DFT results

aqueous cleavage of the Si-O bond of Si(OH)-O at a corner of the cube Si8O12, whose other corners bear H (a cluster model of SiO2) by HF with H3O⁺, 3 additional explicit water molecules, 1 M preassociated etchant, alternative associative pathway, not the lowest path found by PBE0-D3(BJ)/SMD//B3LYP-D4 (remark: this method missed its lab check) -> Gibbs free energy barrier at 25 °C (largest rise from the reactants or any preceding minimum) 79.4 kJ/mol
the aqueous cleavage of the Si-O bond of Si(OH)3-OGa(OH)2(H2O) (a cluster model of a silicate of Ga) by F⁻, 3 further explicit waters, etchant at 1 mol/L, associative path by ωB97M-V/SMD//B3LYP-D4 (remark: this method missed its lab check; a lower path may exist; the metal has fewer neighbors than in many solids, so may react far more easily than its film; the metal may hold too few waters; forms with a further bridge, which can be much lower, were left out) -> Gibbs free energy barrier at 25 °C (largest rise from the reactants or any preceding minimum) 60.8 kJ/mol, log10 of the Eyring rate constant per bond (s⁻¹) at 25 °C and 1 M etchant 2.1
Al-P bond breaking by OH⁻(aq) in AlP modeled as an AlCl2(H2O)-PH2 cluster, microsolvated with 3 more H2O, 1 mol/L etchant, alternative to the lowest pathway located, hydrolysis by ωB97M-V/C-PCM//B3LYP-D4 (remark: this method missed its lab check; the metal has fewer neighbors than in many solids, so may react far more easily than its film; the metal may hold too few waters; ωB97M-V's barriers on metals are below measured ones) -> Gibbs free energy barrier at 25 °C (largest rise from the reactants or any preceding minimum) 46.1 kJ/mol
aqueous cleavage of the Hf-N bond of Hf(NH2)3-NHHf(NH2)3 (a cluster model of a nitrogen-rich nitride of Hf) by F⁻, 3 additional explicit waters, etchant concentration 1 mol L⁻¹, via initial coordination of the entering ligand to the metal, not the lowest route located by PBE0-D3(BJ)/SMD//B3LYP-D4 (remark: this method missed its lab check; rough, as a constrained structure stands in for a saddle; the metal has fewer neighbors than in many solids, so may react far more easily than its film; the metal may hold too few waters; ωB97M-V's barriers on metals are below measured ones; forms with a further bridge, which can be much lower, were left out) -> Gibbs free energy barrier at 25 °C (largest rise from the reactants or any preceding minimum) 56.3 kJ/mol